Computed values

Al<sub>2</sub>SeSi (I-42d), (110)-oriented surface, 6.0 Å film
functional: r²SCAN
calculated band gap: 0.00 eV